Calculations on As$_{4}$CaCo$_{4}$Sr (space group No. 123) with r²SCAN yield a compression modulus of 80 GPa.